Calculations on CF$_{3}$CHO* on Rh(100) with rev-vdW-DF2 yield a max. C-F bond length (adsorbate) of 1.36 Å.